Cs$_2$K$_2$HgSb$_2$(11$\bar{2}$0) surface (space group No. 166) (6.1 Å film) was studied in TM, where its calculated bandgap energy equals 0.75 eV.
ScBi$_2$Se$_3$SCl (space group No. 8) was studied in HSE06, where its calculated bandgap energy equals 1.99 eV.
Within HSE06, SrMgCu$_2$Si$_2$ (space group No. 12) is found to have a calculated bandgap energy of 0.00 eV.
Within HSEsol, MgHf5Ir6 (space group Immm) is found to have a calculated bandgap energy of 0.00 eV.
Within DD-r2SCANH, SrCaZn$_2$O$_4$ (space group No. 31) is found to have a calculated bandgap energy of 4.74 eV.
Cr3Mn4 (space group I4/mmm) was studied in r2SCAN, where its calculated bandgap energy equals 0.00 eV.
Within HISS, BaRhPt$_2$Ga$_4$(10$\bar{1}$0) surface (space group No. 166) (3.7 Å film) is found to have a calculated bandgap energy of 0.00 eV.
AlB$_3$P$_2$As$_2$(11$\bar{2}$0) surface (space group No. 156) (6.7 Å film) was studied in HSE06, where its calculated bandgap energy equals 1.56 eV.